Calculated properties

## Li2RaSiSe4 in I-42m
PET-MAD-S 1.6 (machine-learned potential) results
elastic constant C44: 16.64 GPa
Voigt-Reuss-Hill Poisson ratio ν_VRH: 0.325
polycrystalline P-wave velocity: 3.730 km s⁻¹
S-wave velocity of the polycrystalline material: 1.900 km s⁻¹
Debye temperature from elastic constants: 212.0 K

## CaMg2P2 in P-3m1, no. 164
MACE-MPA-0 (machine-learned potential) results
elastic constant C44: 44.92 GPa
Voigt-Reuss-Hill Poisson ratio ν_VRH: 0.236
polycrystalline P-wave velocity: 7.149 km s⁻¹
S-wave velocity of the polycrystalline material: 4.203 km s⁻¹
Debye temperature from elastic constants: 498.6 K

## Mg2AsCl in P4/mmm
PET-MAD-S 1.6 (machine-learned potential) results
elastic constant C44: 41.81 GPa
Voigt-Reuss-Hill Poisson ratio ν_VRH: 0.232
polycrystalline P-wave velocity: 5.733 km s⁻¹
S-wave velocity of the polycrystalline material: 3.386 km s⁻¹
Debye temperature from elastic constants: 409.9 K

## Sc3RuAg2 in P4/mmm, no. 123
PET-OMat-S (machine-learned potential) results
elastic constant C44: 43.44 GPa
Voigt-Reuss-Hill Poisson ratio ν_VRH: 0.316
polycrystalline P-wave velocity: 4.676 km s⁻¹
S-wave velocity of the polycrystalline material: 2.425 km s⁻¹
Debye temperature from elastic constants: 302.7 K

## Cd6SSe4Te in P3m1, no. 156
PET-MAD-S 1.6 (machine-learned potential) results
elastic constant C44: 12.97 GPa
Voigt-Reuss-Hill Poisson ratio ν_VRH: 0.354
polycrystalline P-wave velocity: 3.531 km s⁻¹
S-wave velocity of the polycrystalline material: 1.680 km s⁻¹
Debye temperature from elastic constants: 182.7 K

## Ti3MoAl2 in P-3m1, no. 164
PET-MAD-S 1.6 (machine-learned potential) results
elastic constant C44: 58.32 GPa
Voigt-Reuss-Hill Poisson ratio ν_VRH: 0.294
polycrystalline P-wave velocity: 6.482 km s⁻¹
S-wave velocity of the polycrystalline material: 3.504 km s⁻¹
Debye temperature from elastic constants: 462.8 K

## CrB3 in R-3m, no. 166
r²SCAN results
elastic constant C44: 232.8 GPa
Voigt-Reuss-Hill Poisson ratio ν_VRH: 0.199
polycrystalline P-wave velocity: 11.02 km s⁻¹
S-wave velocity of the polycrystalline material: 6.752 km s⁻¹
Debye temperature from elastic constants: 1114 K

## LaPdMnGe2 in I-4m2, no. 119
SevenNet-0 (machine-learned potential) results
elastic constant C44: 28.77 GPa
Voigt-Reuss-Hill Poisson ratio ν_VRH: 0.357
polycrystalline P-wave velocity: 3.848 km s⁻¹
S-wave velocity of the polycrystalline material: 1.816 km s⁻¹
Debye temperature from elastic constants: 226.4 K

## Sc2ZrGaO in P4/mmm
MACE-MPA-0 (machine-learned potential) results
elastic constant C44: 56.77 GPa
Voigt-Reuss-Hill Poisson ratio ν_VRH: 0.270
polycrystalline P-wave velocity: 6.062 km s⁻¹
S-wave velocity of the polycrystalline material: 3.405 km s⁻¹
Debye temperature from elastic constants: 438.5 K

## ZrCoGe2Si2 in R3m, no. 160
SevenNet-l3i5 (machine-learned potential) results
elastic constant C44: 59.16 GPa
Voigt-Reuss-Hill Poisson ratio ν_VRH: 0.359
polycrystalline P-wave velocity: 5.543 km s⁻¹
S-wave velocity of the polycrystalline material: 2.599 km s⁻¹
Debye temperature from elastic constants: 340.1 K

## BeZnPb2As4 in I-42m, no. 121
PET-OMAD-S (machine-learned potential) results
elastic constant C44: 33.95 GPa
Voigt-Reuss-Hill Poisson ratio ν_VRH: 0.306
polycrystalline P-wave velocity: 3.660 km s⁻¹
S-wave velocity of the polycrystalline material: 1.935 km s⁻¹
Debye temperature from elastic constants: 221.2 K

## InAl2P2As in I-4m2
PET-OMat-S (machine-learned potential) results
elastic constant C44: 49.79 GPa
Voigt-Reuss-Hill Poisson ratio ν_VRH: 0.267
calculated Vickers hardness (empirical relation): 5.785 GPa
polycrystalline P-wave velocity: 5.782 km s⁻¹
S-wave velocity of the polycrystalline material: 3.259 km s⁻¹
Debye temperature from elastic constants: 377.1 K

## ZrAuAl in F-43m, no. 216
GGA-PBEsol results
elastic constant C44: 65.89 GPa
Voigt-Reuss-Hill Poisson ratio ν_VRH: 0.305
polycrystalline P-wave velocity: 4.895 km s⁻¹
S-wave velocity of the polycrystalline material: 2.593 km s⁻¹
Debye temperature from elastic constants: 316.1 K

## Hf4NiAl in I422, no. 97
MACE-MPA-0 (machine-learned potential) results
elastic constant C44: 40.14 GPa
Voigt-Reuss-Hill Poisson ratio ν_VRH: 0.382
polycrystalline P-wave velocity: 3.891 km s⁻¹
S-wave velocity of the polycrystalline material: 1.699 km s⁻¹
Debye temperature from elastic constants: 213.5 K

## NbTaW2Mo4 in P4/mmm, no. 123
PET-MAD-S 1.6 (machine-learned potential) results
elastic constant C44: 94.61 GPa
Voigt-Reuss-Hill Poisson ratio ν_VRH: 0.280
polycrystalline P-wave velocity: 4.927 km s⁻¹
S-wave velocity of the polycrystalline material: 2.724 km s⁻¹
Debye temperature from elastic constants: 356.4 K

## SrLaRu2Ge2 in P4mm, no. 99
PET-OMAD-S (machine-learned potential) results
elastic constant C44: 31.24 GPa
Voigt-Reuss-Hill Poisson ratio ν_VRH: 0.207
polycrystalline P-wave velocity: 3.979 km s⁻¹
S-wave velocity of the polycrystalline material: 2.417 km s⁻¹
Debye temperature from elastic constants: 284.2 K